Calculated properties

AlW2HfN4 [P3m1]
functional: DFT-PBEsol
remark: doubtful: the cell is unstable against strain in DFT
elastic constant C11: 312.9 GPa
elastic constant C12: 178.7 GPa
elastic constant C13: 181.4 GPa
elastic constant C33: 548.6 GPa
elastic constant C44: -46.61 GPa

cesium hexabromotungstate(V) [R-3m], (0001) in-plane biaxial strain of +4.5%
functional: DFT-r2SCAN
cell length a: 10.70 Å
cell parameter along the c axis: 9.110 Å
crystal density: 4.387 g/cm3
mean NN distance: 2.650 Å
shortest bond length from W to its first coordination sphere: 2.496 Å
largest W–ligand distance in the first coordination shell: 2.496 Å